First-principles data

Within r²SCAN, Mg<sub>2</sub>Pt<sub>3</sub>Al<sub>2</sub> [R-3m] is found to have a principal component of the electric field gradient at the magnesium site of -1.35 ×10²¹ V/m², an asymmetry parameter of the electric field gradient at Mg of 0.00, a magnitude of the Mg quadrupole coupling constant of 6.48 MHz, a frequency of the uppermost Mg NQR line of 1.94 MHz, a principal component of the electric field gradient at the aluminum site of 2.45 ×10²¹ V/m² and an asymmetry parameter of the electric field gradient at Al of 0.00.